compound	functional	remark	thermodynamic threshold energy at 0 K [eV]
gas-phase dissociative electron attachment e⁻ + VHEt3 → VEt3⁻ (rearranged) + H	PBE0-D3(BJ)//ωB97X-D3(BJ)	not checked against measurements	1.25